According to r2SCAN+rVV10 with HSE06 band edges, cubic LiF(100) deposited on tetragonal BiOI(001) has a valence band offset Ev(film) − Ev(substrate) of -2.36 eV and a conduction band offset Ec(film) − Ec(substrate) of 7.48 eV.
According to r2SCAN+rVV10 with HSE06 band edges, the cubic Mo(110)/tetragonal Zn3P2(001) interface (remark: this method failed a lab check: a barrier's change between two metals on one substrate) has a Schottky barrier height for electrons of 1.10 eV and a Schottky barrier height for holes of 0.0712 eV.
According to r2SCAN+rVV10 with HSE06 band edges, Cu(001) on LaInO3(100) (orthorhombic perovskite structure) has a Schottky barrier height for electrons of 1.41 eV.
According to r2SCAN, Ir3Ti in contact with ZrO2 (remark: a learned potential made the glass) has a Φm,vac (separated metal slab) of 4.35 eV and a work of separation W_sep without relaxation of 2.54 J/m².
At the r2SCAN+rVV10 level, Fddd TiGe2(001) on Fm-3m Au(111), fit 2 shows a work of separation (WoS) of 2.46 J/m², a shortest interatomic distance across the interface of 2.53 Å and a contact potential difference V_CPD of -1.41 eV.
According to r2SCAN+rVV10, the monoclinic As2Te3(001)/cubic GeTe(111) interface has a work of separation (WoS) of 0.521 J/m², a shortest interatomic distance across the interface of 2.77 Å and an interface dipole (ID) of -0.358 eV.
At the r2SCAN+rVV10 with HSE06 band edges level, 1L-BiClTe/1L-Bi2Te3 (remark: this method failed a lab check: barrier for holes) shows a valence band offset Ev(bottom layer) − Ev(top layer) of 0.343 eV.
At the r2SCAN+rVV10 level, the cubic Cu(110)/cubic PbSe(110) interface, lattice match 2 (remark: this method failed a lab check: work of separation) shows a work of separation (WoS) of 1.51 J/m².
According to r2SCAN+rVV10, F-43m ScPdSb(110) on F-43m BN(110) has a work of separation (WoS) of 1.28 J/m², a shortest interatomic distance across the interface of 2.16 Å and an interface dipole (ID) of -0.706 eV.
According to r2SCAN+rVV10, the trigonal CaCd2As2(0001)/hexagonal MoS2(0001) interface has a work of separation (WoS) of 0.516 J/m², a shortest interatomic distance across the interface of 2.76 Å and an interface dipole (ID) of -0.965 eV.
At the r2SCAN+rVV10 level, the tetragonal Ca4Bi2O(001)/orthorhombic GeAsSe(001) interface shows a work of separation (WoS) of 0.446 J/m², a shortest interatomic distance across the interface of 3.09 Å and an interface dipole (ID) of -0.133 eV.
At the r2SCAN+rVV10 level, the cubic ZrMo2(100)/cubic ThN(100) interface shows a work of separation (WoS) of 3.13 J/m², a shortest interatomic distance across the interface of 2.16 Å and a contact potential difference V_CPD of 1.30 eV.